Computed values

Formula	Symmetry	System	Theory	Remark	Result
FeCo2	-	(0001) film, about 12 Å thick ({111} on the underlying cubic axes), with Pd for the outermost Co	DFT-PBE	doubtful	magnetic moment per atom 1.56 Bohr magnetons per atom
TiGe₂O₆	C2	-	DFT-PBE	doubtful	hole effective mass (harmonic mean over directions) 4.636 m_e